Simulation summary

Calculations on Ga$_2$TaO$_5$ [No. 1] with DFT (r2SCAN) yield a net moment of 0.00 μB/atom.